Crystal	Symmetry	Functional	Volume [Å³/atom]
BaGa2O4 (barium gallate)	P63	DFT (r2SCAN)	15.7
Hf2ZnIn	I4/mmm	DFT (r2SCAN)	19.6
Y2NiPt3Al4	P-4m2	DFT (r2SCAN)	17.8
Na6Sr3P4S16	R3m	DFT (r2SCAN)	23.2